{"compound": "m-hafnium oxide", "system": "Lu–Sn complex (Lu_Hf–Sn_Hf), charge 0, spin 1/2, about C1 symmetry, nucleus: Lu with 7 O at 2.13 to 2.39 Å, part of the defect, 4.5 Å from the atom with the most spin", "method": "PBEsol on HSE06 geometries", "net spin within the atom's Voronoi cell [electrons]": 0.018}
{"compound": "4H-silicon carbide", "system": "Sc–O complex (Sc_Si–O_i), 4H polytype, charge +1, spin 1, on the quasi-cubic site of Si, about C1 symmetry, nucleus: C with 1 O at 1.37 Å, 2 Si at 1.83 Å and 1 Sc at 2.48 Å, with the most spin", "method": "r2SCAN on HSE06 geometries", "remark": "the ground state is unsure", "net spin within the atom's Voronoi cell [electrons]": 0.610}
{"compound": "silicon (Si)", "system": "Sn–Ni complex (Sn_Si–Ni_i), charge +1, spin 1/2, about Cs symmetry, nucleus: Ni with 5 Si at 2.26 to 2.38 Å and 1 Sn at 2.52 Å, part of the defect and with the most spin", "method": "PBEsol on HSE06 geometries", "remark": "sensitive to the k-mesh", "net spin within the atom's Voronoi cell [electrons]": 0.090}